Simulation summary

Formula, Case, Method, Remark, Result
"hydroxylated hexagonal La2O3(0001), with 10.0 OH per nm²", "Hf atom (in C4H12HfN2; bonded to 2 N, and to 3 O of the surface) of the adsorbed product of the step O-H* + O-Hf(NMe2)3* → (O)2Hf(NMe2)2* + HNMe2 (earlier: Hf(NMe2)4 binds at O-H and loses NMe2 as HNMe2), coverage 0.83 per nm²", r2SCAN ΔSCF on r2SCAN+rVV10 geometries, "not checked against measurements; one of several forms of this termination; the surface is metastable, as it has a lower form; the product may have lower forms; less sure for a transition metal in a compound", initial-state part of the Hf 4f7/2 shift (relative to Hf bonded to 4 N in gaseous Hf(NMe2)4) -1.00 eV
bare β-Si3N4 (0001) surface, "Hf atom (in Cl3Hf; bonded to 3 Cl, and to 3 N of the surface) of the adsorbed product of the step HfCl4 → HfCl3* + Cl*, adsorbed at a surface density of 0.67 × 10¹⁴ per cm²", r2SCAN ΔSCF on r2SCAN+rVV10 geometries, "not checked against measurements; the surface is metastable, as it has a lower form; the product may have lower forms; less sure for a transition metal in a compound", initial-state part of the Hf 4f7/2 shift (relative to Hf bonded to 4 Cl in gaseous HfCl4) 0.23 eV